Simulation summary

crystal & symmetry & case & functional & result \\
\hline
TlKS & Pnma & - & SCAN & ΔEf -0.87 eV atom⁻¹ \\
(11-20) BeCd3S2Te2 surface & R3m & 6.3 Å thin film & HSE12 & calculated lowest direct band-gap energy E_dir 2.769 eV \\
Ta2W4Mo & Cm & - & DFT (PBEsol) & calculated bandgap 0.00 eV \\
(001) Li2O surface & P42/mnm & 18.4 Å thin film & HISS & ionization potential (IP) 6.39 eV \\